{"formula": "clean Rh(111)", "case": "surface Rh atom (bonded to 9 Rh, and to Cl of the adsorbate; level with the adsorbate-free surface's top heavy atom; one of 4 alike) beside the adsorbed product of the step TaCl5 → TaCl4* + Cl*, adsorbed at a surface density of 1.01 × 10¹⁴ per cm²", "xc": "r2SCAN ΔSCF on r2SCAN+rVV10 geometries", "remark": "its lab check passed, but had no case like this; the product may have lower forms", "Rh 3d5/2 core-level binding energy (CLBE, Fermi-level reference, aligned to one measured peak) [eV]": 306.88, "Rh 3d5/2 core-level shift with respect to the substrate line [eV]": -0.34, "Rh 3d5/2 initial-state shift vs. the substrate line [eV]": -0.40, "final-state contribution to the Rh 3d5/2 core-level shift relative to the substrate peak [eV]": 0.06}